DFT results

r²SCAN run on NiTeS [Pmn2_1] finished: formation energy from the elements = -0.2 eV atom⁻¹
HSE06 run on CoFeBrCl4 [C2/m] finished: size of the largest magnetic moment inside any iron atomic sphere = 3.87 μ_B, size of the largest magnetic moment inside any cobalt atomic sphere = 2.62 μ_B, size of the largest magnetic moment inside any chlorine atomic sphere = 0.20 μ_B
r2SCAN+rVV10 run on MnTe2S6 [C2/m] finished: splitting between the top valence band and the next same-spin band = 0.46 eV
r²SCAN run on BaBi2O6 [Fddd] finished: n(O 2p) per atom summed over filled states = 5.0, oxygen 2p band centre (filled states only, valence band top at zero) = -1.55 eV
r2SCAN+U run on La2CuRhO6 [P2_1/m] finished: n(La 5d) per atom summed over filled states = 1.1, occupied La 5d band centre relative to EF = -3.48 eV, n(La 4f) per atom summed over filled states = 0.2, occupied La 4f band centre relative to EF = -2.45 eV, n(Cu 3d) per atom summed over filled states = 9.2, occupied Cu 3d band centre relative to EF = -3.65 eV
r2SCAN+rVV10 run on Rb2KAg3P2 [R-3m] finished: distance between the nearest silver and phosphorus atoms = 2.45 Å, distance between the nearest rubidium and phosphorus atoms = 3.32 Å, distance between the nearest rubidium and potassium atoms = 3.81 Å
r²SCAN run on Au3In2Ga2 [C2/m] finished: distance between the nearest gold and gallium atoms = 2.55 Å, distance between the nearest gold and indium atoms = 2.79 Å
r²SCAN run on Hf2Zr6Pd3Ag [P4/mmm] finished: formation energy from the elements = -0.4 eV atom⁻¹
r²SCAN run on YCo4Sn4Ge2 [I-42m] finished: mean atomic spin moment of cobalt including its induced spin density = 0.34 μ_B
r²SCAN run on La4GeSiN [Cmcm] finished: formation energy from the elements = -1.0 eV atom⁻¹
r²SCAN run on BaAl2(P2O7)2 [P-1] finished: pressure derivative of the band gap = 74.2 meV/GPa, calculated hydrostatic deformation potential of the gap (dE_g/dlnV) = -5.00 eV, calculated V(∂Eg^dir/∂V) = -4.84 eV, bulk modulus = 67.4 GPa
r²SCAN run on Sr2Ag2Sn [P4/mbm] finished: average Sr Bader charge = 1.34 e, average Ag Bader charge = -0.86 e, average Sn Bader charge = -0.96 e
r²SCAN run on Pd3AgSb [P21/m] finished: density of states at the Fermi level with spin-orbit coupling = 0.34 per eV per atom
r²SCAN run on BaAu2F12 [P-43m] finished: average Ba Bader charge = 1.82 e, average Au Bader charge = 2.21 e, average F Bader charge = -0.52 e
r²SCAN run on CaYNi2Al4 [Amm2] finished: distance between the nearest nickel and aluminum atoms = 2.43 Å, distance between the nearest calcium and nickel atoms = 2.80 Å, distance between the nearest yttrium and nickel atoms = 2.82 Å
r²SCAN run on KNbWO6 [Ima2] finished: Vzz at the K nucleus = 2.21 ×10²¹ V/m², K-site field-gradient asymmetry parameter = 0.34, absolute value of eQV_zz/h at the potassium nucleus = 3.23 MHz, highest nuclear quadrupole resonance frequency of potassium = 1.65 MHz, Vzz at the Nb nucleus = -4.74 ×10²¹ V/m², Nb-site field-gradient asymmetry parameter = 0.75